{"formula": "dissociation of adsorbed Ru(cyclo[CH2CHCHCHCHCH]) into Ru* and cyclo[CH2CHCHCHCHCH]* on Ru(0001)", "xc": "harmonic transition-state theory on r2SCAN+rVV10//rev-vdW-DF2", "remark": "the same calculation in rev-vdW-DF2 missed its lab check on barriers; the path may rise further; only an estimate, as no saddle converged", "lg(k_fwd/s⁻¹) at 200 °C": 3.9, "lg(k_fwd/s⁻¹) at 300 °C": 5.4, "lg(k_fwd/s⁻¹) at 400 °C": 6.4, "log10 of the reverse rate coefficient in s⁻¹ per surface site at 300 °C, for unit coverages of the reacting species": 0.9}
{"formula": "aq. reaction producing Si(OH)3(NH2) + SiF3(OH) from H2O + Si(OH)3(NHSiF3)", "case": "undissociated species, c = 1 mol/L, pure H2O as implicit solvent only", "xc": "r2SCAN-D4/SMD//B3LYP-D4", "remark": "checked against only a few measurements", "Gibbs free energy of reaction at 25 °C [kJ/mol]": -34.2}
{"formula": "Mo(C6H6)2 on W(110) with one threefold-hollow O per two surface W atoms in a (2×1) arrangement", "case": "0.88 intact molecules per nm²", "xc": "vdW-DF2", "remark": "not checked against measurements", "E_ads (negative for stable adsorption) [eV]": -1.10}
{"formula": "SiMe3(NHSiMe3) adsorbed on bare monoclinic WO3(001)", "case": "coverage 0.92 per nm², reacted: split into Si2C5H16N (on O) and CH3O (with O from the surface, unbound), 1 Si-C bond opened", "xc": "RPBE-D3//r2SCAN+rVV10", "remark": "not checked against measurements; electrons probably enter the slab's conduction band, so it's sensitive to the cell and method; other products may be lower", "energy change on reactive adsorption of the gas-phase molecule (negative if exothermic) [eV]": -1.19}